formula & space group & case & theory & remark & highest-frequency Γ mode without LO–TO splitting [1/cm] \\
\hline
Cd2MgS2Se & Imm2, orthorhombic & at p = 3 GPa & DFT-PBEsol & without LO-TO splitting & 366 \\
Si5C3Ge2 & I-4m2 & +0.8% biaxial strain in the (001) plane & PET-OMAD-S (machine-learned potential) & without LO-TO splitting & 713 \\
Cu3Au-type InMg3 & - & - & PET-OMat-S (machine-learned potential) & without LO-TO splitting & 226 \\
AlSc2Y2N5 & R3m, rhombohedral & - & PET-OMat-S (machine-learned potential) & without LO-TO splitting & 628 \\